Computed values

Crystal	Symmetry	Functional	Compression modulus [GPa]
HgTl$_{3}$Br$_{5}$	I4/mcm, tetragonal	r²SCAN+rVV10	22
Th$_{2}$LuH$_{6}$	I4/mmm, tetragonal	r²SCAN+rVV10	97
GaCuGeS$_{4}$	I-4, tetragonal	DFT (r2SCAN)	53
MoCr2C2N	R-3m	DFT (PBE)	339
MnBeB	Cmcm	DFT (r2SCAN)	227
Cd$_{2}$AgCsI$_{6}$	P2$_{1}$, monoclinic	r²SCAN+rVV10	11
Ba$_{2}$GeSe$_{4}$	P2$_{1}$/m, monoclinic	DFT (r2SCAN)	28
ThCs$_{2}$F$_{6}$	Fm-3m, cubic	r²SCAN+rVV10	14